DFT results

## Re4MoC3(0001) surface in P-6m2
r2SCAN results
electron work function: 5.91 eV

## Ti2CrCoAs2 in P21/m, (101) surface
r²SCAN+rVV10 results
electron work function: 4.13 eV

## W3B(10-14) surface in R-3c
r2SCAN results
electron work function: 4.33 eV

## Zr2Nb4Mn7 in R-3m, (10-17) surface
r2SCAN results
electron work function: 3.65 eV

## Th2CrN3(110) surface in Immm
r2SCAN results
electron work function: 2.70 eV

## Re2Mo2H3(021) surface in Pbam
PBEsol results
electron work function: 4.58 eV

## Mn4Al11 in P-1, (10-1) surface
r2SCAN results
electron work function: 4.02 eV

## Ca2CoPd2Si in C2/m, (110) surface, no spin
PBEsol results
electron work function: 2.78 eV

## GaVTi(21-30) surface in P63/mmc
PBEsol results
electron work function: 4.38 eV

## BiAg3Cl7(010) surface in Cm
r²SCAN+rVV10 results
electron work function: 6.59 eV

## Th3La2(10-11) surface in R-3m
r²SCAN+rVV10 results
electron work function: 3.26 eV

## TaHf2C2N(110) surface in P4/nmm
r2SCAN results
electron work function: 2.88 eV

## V5NbC3(111) surface in C2/m
r2SCAN results
electron work function: 4.25 eV

## Fe2CaGe2(100) surface in C2/m
r2SCAN results
electron work function: 2.38 eV

## Re10W2C7(01-15) surface in R-3m
r2SCAN results
electron work function: 4.97 eV

## CoSi2P3(010) surface in Imm2, without spin polarization
PBEsol results
electron work function: 5.33 eV

## Rh6CoFe7(3-2-12) surface in R-3
r2SCAN results
electron work function: 4.80 eV

## rutile MoO2 in P42/mnm, (110) surface
r2SCAN results
electron work function: 5.36 eV
experiment: MoO2 (P21/c): work function 5.9 eV (photoemission spectroscopy)

## ScMnAu4 in P4/mmm, (111) surface
r2SCAN results
electron work function: 4.16 eV

## HfFeP in Pnma, (112) surface
r2SCAN results
electron work function: 4.01 eV

## PdCo2(10-10) surface in P-3m1
r2SCAN results
electron work function: 4.58 eV

## Pd2Mn2B(111) surface in P4/mmm
r2SCAN results
electron work function: 4.27 eV

## CoMnYSi2(103) surface in P4/nmm
r2SCAN results
electron work function: 3.93 eV

## Ti4GeN3(10-12) surface in P63/mmc
r2SCAN results
electron work function: 3.31 eV